| formula | symmetry | system | functional | result |
|---|---|---|---|---|
| Zr4Nb2Fe3Zn3 | #12 | - | r²SCAN | volume 16.7 Å³/atom |
| CsInBr3 | Fm-3m | (110) surface, 16.1 Å film | r2SCAN+rVV10 | ionization energy 5.24 eV |